First-principles data

| Compound | Space group | System | Functional | Remark | Result |
|---|---|---|---|---|---|
| rock-salt NbC(001) slab | Fm-3m, #225 | 9.0-Å-thick slab | DFT-PBE | - | density of electronic states g(E) within roughly 0.2 eV on either side of the Fermi level 0.410 states/eV per atom |
| Zn$_2$C(001) slab | P4$_2$/mnm, #136 | 4.9-Å-thick slab | PBEsol+D3(BJ) | - | density of electronic states g(E) within roughly 0.2 eV on either side of the Fermi level 0.608 states/eV per atom |
| AuPt(11-20) slab | P-6m2, #187 | 5.6-Å-thick slab | WC | doubtful | density of electronic states g(E) within roughly 0.2 eV on either side of the Fermi level 0.892 states/eV per atom |
| Ir$_3$V(100) slab | I4/mmm, #139 | 3.8-Å-thick slab | DFT (r2SCAN) | doubtful | density of electronic states g(E) within roughly 0.2 eV on either side of the Fermi level 1.013 states/eV per atom |
| PtSeTe | P3m1, #156 | sheet, 3 monolayers | rev-vdW-DF2 | - | density of electronic states g(E) within roughly 0.2 eV on either side of the Fermi level 0.302 states/eV per atom |
| Tl$_3$Th | - | (111) film, thickness ~11 Å, Lu replacing the outermost Th atoms | r2SCAN+SOC | doubtful | density of electronic states g(E) within roughly 0.2 eV on either side of the Fermi level 0.661 states/eV per atom |
| RuFe2Ni | P4/mmm | (110) surface, 4.2 Å film | DFT-PBEsol | - | density of electronic states g(E) within roughly 0.2 eV on either side of the Fermi level 1.429 states/eV per atom; spin polarization P close to the Fermi level -15.30 %; largest single-site spin moment (m$_{max}$) 2.620 μB |
| MgPb | - | (100) film, about 11 Å thick (on the ordered crystal's own axes), with Zn for the outermost Mg | DFT (LDA) | - | density of electronic states g(E) within roughly 0.2 eV on either side of the Fermi level 0.433 states/eV per atom |
| FeAl | Pm-3m | (110) surface, 6.1 Å film | DFT (r2SCAN) | - | density of electronic states g(E) within roughly 0.2 eV on either side of the Fermi level 0.799 states/eV per atom; spin polarization P close to the Fermi level -50.00 %; largest single-site spin moment (m$_{max}$) 2.596 μB |
| CoFeSeTe | Pmm2, #25 | sheet, 3 monolayers | rev-vdW-DF2 | doubtful | density of electronic states g(E) within roughly 0.2 eV on either side of the Fermi level 0.549 states/eV per atom |
| hexagonal close-packed Ru | - | - | MS2 | - | density of electronic states g(E) within roughly 0.2 eV on either side of the Fermi level 0.779 states/eV per atom |
| Pd(001) slab | Fm-3m, #225 | 9.8-Å-thick slab | DFT (r2SCAN) | - | density of electronic states g(E) within roughly 0.2 eV on either side of the Fermi level 1.910 states/eV per atom |
| Al$_2$CuCo | P4/mmm, #123 | - | DFT (r2SCAN) | - | density of electronic states g(E) within roughly 0.2 eV on either side of the Fermi level 0.276 states/eV per atom; average band velocity magnitude at E$_F$ 7.493 10⁵ m/s; spin polarization P close to the Fermi level 3.71 %; largest single-site spin moment (m$_{max}$) 0.766 μB |
| Rb$_2$SbCl$_6$ | - | (111) film, thickness ~12 Å, Cs replacing the outermost Rb atoms | WC | - | density of electronic states g(E) within roughly 0.2 eV on either side of the Fermi level 0.376 states/eV per atom |
| L10 CuAu(110) slab | - | 10.1-Å-thick slab | DFT-PBE | - | density of electronic states g(E) within roughly 0.2 eV on either side of the Fermi level 0.301 states/eV per atom |
| AlGaN$_2$ | - | (110) film, roughly 8 Å in thickness, a {100} face of the cubic parent, outermost aluminum substituted with yttrium | DFT (LDA) | doubtful | density of electronic states g(E) within roughly 0.2 eV on either side of the Fermi level 0.049 states/eV per atom |